MgCoSn2V3(PO4)6 (P1) was studied in r2SCAN+U shifted to the HSE06 gap, where its n (λ = 589 nm, E nearly ⊥ ab) equals 1.67, its index of refraction at 14° to the b-axis for a wavelength of 589 nm equals 1.83 and its refractive index at 589 nm in a direction 41° from the a axis equals 2.02.
Au(O2)F4 (P-1) was studied in r2SCAN+rVV10 shifted to the HSE06 gap, where its n at 589 nm along the indicatrix axis 31° from the crystallographic c axis equals 0.50, its refractive index at 589 nm in a direction 16° from the a axis equals 0.62 and its index of refraction at 24° to the b-axis for a wavelength of 589 nm equals 1.72.
SrCa2IrO6 (P21/c) was studied in r2SCAN shifted to the HSE06 gap, where its real part of the refractive index for E ∥ c at 589 nm equals 2.49, its refractive index along the b axis at 589 nm equals 2.59 and its RI (589 nm, ⊥ bc plane) equals 2.81.
Mn5O9F (P1) was studied in r2SCAN+U+rVV10 shifted to the HSE06 gap, where its RI (589 nm, ⊥ bc plane) equals 2.18, its index of refraction at 31° to the b-axis for a wavelength of 589 nm equals 2.74 and its n at 589 nm along the indicatrix axis 49° from the crystallographic c axis equals 2.87.